According to DFT (LDA), the (100) facet of Sc2NiIn2Sn4 intermetallic (#65) (t_film = 6.3 Å) has an E_vac − E_F of 4.11 eV. According to DFT (PBEsol), the (010) surface of NiAsS (Pca21) (16.8 Å film) has an E_vac − E_F of 4.90 eV. According to DFT (PBEsol), the (110) facet of CrRu5Al4 intermetallic (#123) (t_film = 6.3 Å) has an E_vac − E_F of 4.86 eV. According to HISS, a (001) film of Rh4Pd (about 14 Å thick ({110} on the underlying cubic axes), with Co for the outermost Rh) (remark: doubtful) has an E_vac − E_F of 4.40 eV. According to DFT (LDA), a neutral titanium-on-vanadium antisite (Ti_V) in a sheet of titanium vanadium selenide TiV2Se6 (simulation box of 27 atoms) has an E_vac − E_F of 5.56 eV. According to vdW-DF3-opt1, the (100) facet of Ag2Zn2Sn intermetallic (#127) (t_film = 11.7 Å) has an E_vac − E_F of 4.54 eV. According to r2SCAN+SOC, the (101) facet of MoNi4 intermetallic (#87) (t_film = 8.9 Å) has an E_vac − E_F of 4.75 eV. According to DFT (PBEsol), a film with its surfaces parallel to the (110) planes of Pd2AgGa intermetallic (with a thickness of about 8 Å) has an E_vac − E_F of 4.71 eV.